{"compound": "hexagonal HfO2", "space_group": "P6422", "method": "PBE", "calculated Eg^dir [eV]": 4.565, "experiment": "HfO2 (phase not stated): smallest direct gap 5.9 eV"}
{"compound": "tetragonal O9SnSr3Ti2", "space_group": "P4/mmm", "system": "(001) biaxial strain, ε = +4.5%", "method": "r²SCAN", "E(ε) − E(0) [meV per atom]": 51.36, "⟨σ∥⟩ (tension positive) [GPa]": 13.72}
{"compound": "trigonal Co5HgO6", "space_group": "P3m1", "system": "at p = 8 GPa", "method": "PBEsol", "magnetic moment [μB/atom]": 1.14}
{"compound": "orthorhombic Co5Ir", "space_group": "Amm2", "system": "(100) biaxial strain, ε = +1%", "method": "SevenNet-l3i5 (machine-learned potential)", "volume [Å³ per atom]": 11.8}
{"compound": "monoclinic ordered GaP0.25As0.25Sb0.5", "space_group": "Cm", "system": "(001) biaxial strain, ε = -0.8%", "method": "PBEsol", "volume [Å³ per atom]": 24.5}
{"compound": "monoclinic NbO8V3", "space_group": "Cm", "method": "r²SCAN", "calculated band gap on the k-point mesh, which may exceed the true gap (0 if below 0.1 eV) [eV]": 0.00}
{"compound": "hexagonal P4Sn3", "space_group": "P63/m", "method": "PET-MAD-S 1.6 (machine-learned potential)", "remark": "without LO-TO splitting", "highest phonon wavenumber at q = 0 (without LO–TO splitting) [cm⁻¹]": 381}
{"compound": "W2SeO9", "space_group": "P4/mmm", "method": "LDA", "remark": "doubtful: the average over energy may be far from the value at the Fermi level itself, and can even change the other way", "mean density of states in a window of roughly ±0.4 eV centred on EF [states/eV per atom]": 0.338}